NbSi3C4 (R3m, rhombohedral), (11-20) face, 7.8 Å thick
functional: r2SCAN
mean nearest-neighbour distance: 1.860 Å
film thickness measured between the outermost atomic centers: 6.537 Å
shortest interatomic distance: 1.774 Å

CoPt3Pd8Ni4 (R3m, rhombohedral)
functional: PBEsol
remark: doubtful: the cell and its end members may not have kept one structure
energy relative to the composition-weighted average of CoPd2Ni and PtPd2Ni in their R3m forms: 1.784 meV/atom

cubic ZrC, point defect Zr_i^{0}, supercell of 54 atoms, under zirconium-rich conditions
functional: r2SCAN
defect formation energy: 9.50 eV

Cs2NbSbW2O12 (C2/m, monoclinic)
functional: PBEsol
atomic volume: 15.4 A^3/atom